Simulation summary

| Compound | Functional | Remark | Bond dissociation energy at 0 K [eV] |
|---|---|---|---|
| PtBr2(CO)2 → PtBr(CO)2 + Br (gas phase) | PBE0-D3(BJ)//ωB97X-D3(BJ) | not checked against measurements | 2.85 |
| gas-phase dissociation AlH(OEt) → AlH + OEt | ωB97M-V//ωB97X-D3(BJ) | not checked against measurements; a structure keeps a stray imaginary mode | 3.21 |